LiPrO₂ (P2₁/c, no. 14), (001)-oriented surface, outermost layer O, subsurface LiPrO, from the bulk band edges
functional: HSE
remark: 4f levels left out
IP: 6.33 eV

BaSO4 (Pnma), (001) surface, ending in O over O and Ba, from the bulk band edges
functional: HSE
IP: 8.12 eV

anti-K2NiF4-type Ca₄Bi₂O, (107)-oriented surface, outermost layer half a layer of CaBi₂, subsurface Ca, from the bulk band edges
functional: HSE
IP: 3.69 eV

CaZn2(PO4)2 (P-1), (100) surface, ending in 3 O over ZnO, from the bulk band edges
functional: r²SCAN
IP: 8.00 eV

La₆OsI₁₀ (P-1, no. 2), (011)-oriented surface, outermost layer I, subsurface I (out of LaI), I, La (out of LaI), La and La, from the bulk band edges
functional: HSE
IP: 4.30 eV

CuZn₂GaTe₄ (I-42m, no. 121), (101)-oriented surface, outermost layer half a layer of Cu, subsurface Te, from the bulk band edges
functional: r²SCAN+rVV10
IP: 4.97 eV

Ba₃SrTa₂O₉ (P-3m1, no. 164), (01-11)-oriented surface, outermost layer Ba, subsurface O, from the bulk band edges
functional: HSE
IP: 4.78 eV

Ba2LaTaO6 (C2/m), (111) surface, ending in O over O and O, from the bulk band edges
functional: HSE
IP: 6.29 eV

Sb2Te3 (C2/m), (20-1) surface, ending in Te over Sb, from the bulk band edges
functional: HSE
IP: 4.67 eV

Zn₅SeS₄ (I-4m2, no. 119), (001)-oriented surface, outermost layer half a layer of Zn, subsurface S, Zn, S, Zn, S, Zn and S, from the bulk band edges
functional: r²SCAN
IP: 5.72 eV

Sr5(PO4)3Cl (P63/m), (10-10) surface, ending in half a plane of Sr over O, from the bulk band edges
functional: HSE
IP: 5.91 eV

CsCN₃O₆ (P2₁/c, no. 14), (001)-oriented surface, outermost layer O (out of NO), subsurface N (out of NO), O, NO, O, CsC, O, N, 2 O, N, O, CsC, O, NO, O, NO, NO and O, from the bulk band edges
functional: HSE
IP: 7.65 eV

berthierite (FeSb₂S₄), (102)-oriented surface, outermost layer Sb, subsurface S, from the bulk band edges
functional: r²SCAN
IP: 4.80 eV

lanarkite (Pb₂O(SO₄)), (001)-oriented surface, outermost layer O, subsurface S, from the bulk band edges
functional: r²SCAN
IP: 7.49 eV

BaSrAuAs (F-43m, no. 216), (331)-oriented surface, outermost layer half a layer of Au, subsurface Sr, from the bulk band edges
functional: HSE
IP: 3.32 eV

Ba₂SeS (R-3m, no. 166), (10-14)-oriented surface, outermost layer Ba₂SeS, subsurface Ba₂SeS, from the bulk band edges
functional: HSE
IP: 4.87 eV

orthorhombic Sr₂Si (Pnma, no. 62), (001)-oriented surface, outermost layer Sr, subsurface Si, from the bulk band edges
functional: HSE
IP: 2.53 eV

In₃AlO₆ (R-3, no. 148), (10-11)-oriented surface, outermost layer half a layer of In, subsurface O and InO₂, from the bulk band edges
functional: r²SCAN
IP: 6.79 eV

CaBi₂O₄ (C2/c, no. 15), (110)-oriented surface, outermost layer Bi, subsurface CaO₃, from the bulk band edges
functional: HSE
IP: 5.37 eV

BaCa₂Te₃ (P-3m1, no. 164), (10-11)-oriented surface, outermost layer half a layer of Te, subsurface Ca, Te and Ba, from the bulk band edges
functional: r²SCAN+rVV10
IP: 4.92 eV

Cu₂FeGeS₄ (I-42m, no. 121), (001)-oriented surface, outermost layer half a layer of Cu, subsurface 2 S, from the bulk band edges
functional: r²SCAN
IP: 4.98 eV

Ba₃ZrS₅ (I4/mcm, no. 140), (110)-oriented surface, outermost layer half a layer of Ba₂S₂, subsurface BaS₂, from the bulk band edges
functional: HSE
IP: 4.91 eV

open-framework Si (Si24), (010)-oriented surface, outermost layer half a layer of Si, subsurface Si, from the bulk band edges
functional: HSE
IP: 4.76 eV
measured: Si (Fd-3m): ionisation energy 5.1 eV (photoemission threshold)

Zn4B6O12S (I-43m), (100) surface, ending in half a plane of B over 2 Zn, from the bulk band edges
functional: HSE
IP: 8.85 eV

Bi2Fe2Ga2O9 (Pbam), (010) surface, ending in Bi over 2 O and Ga, from the bulk band edges
functional: r²SCAN+U
IP: 5.63 eV

TiSn₂O₆ (P4₂/mnm, no. 136), (101)-oriented surface, outermost layer O, subsurface Ti, from the bulk band edges
functional: HSE
IP: 8.61 eV

orthorhombic Y₂W₃O₁₂ (Pbcn, no. 60), (100)-oriented surface, outermost layer O, subsurface O and WO, from the bulk band edges
functional: r²SCAN
IP: 8.49 eV

Sr₈Bi₄OF₂ (I4/mmm, no. 139), (103)-oriented surface, outermost layer half a layer of SrO, subsurface Sr, from the bulk band edges
functional: HSE
IP: 2.43 eV

kutnohorite CaMn(CO₃)₂, (01-12)-oriented surface, outermost layer half a layer of O, subsurface half a layer of C₂O₂, half a layer of O and CaMn, from the bulk band edges
functional: r²SCAN+U
IP: 6.63 eV

ZnNi₄O₅ (Immm, no. 71), (011)-oriented surface, outermost layer half a layer of Zn, subsurface O, from the bulk band edges
functional: r²SCAN+U
IP: 4.99 eV

ZrP₂O₆F₂ (P-3m1, no. 164), (0001)-oriented surface, outermost layer F, subsurface P, from the bulk band edges
functional: r²SCAN+rVV10
IP: 8.30 eV

BaCu₂GeS₄ (P3₁21, no. 152), (10-10)-oriented surface, outermost layer half a layer of S, subsurface S and Cu, from the bulk band edges
functional: HSE
IP: 5.46 eV